- CH5NO2 in Pc: BEEF-vdW frequency of the lowest Γ-point optical mode (negative values denote imaginary frequencies) 57.46 cm⁻¹
- Ca3F8Mg in Immm, at the lattice parameters of MgCd3F8: r²SCAN static k value 6.5
- AsCa2O7V in Cm, +0.5% [100] uniaxial strain: GGA-PBEsol atomic volume 14.5 Å³/atom
- Hf2N3Ti in Immm: r²SCAN+rVV10 formation energy from the elements -1.98 eV per atom